Formula	Case	Theory	Remark	Isotropic hf interaction constant a of ⁶⁹Ga [MHz]	Dipolar hyperfine coupling T(⁶⁹Ga) (A∥ = A$_{iso}$ + 2T) [MHz]
wurtzite gallium nitride	W on the Ga site (WGa), charge +1, spin 1, about C3v symmetry, nucleus: Ga with 4 N at 1.93 to 1.99 Å, 3.16 Å from the atom with the most spin, mean of 3 alike	PBEsol on HSE06 geometries	the isotropic part lacks core polarization	81.3	2.84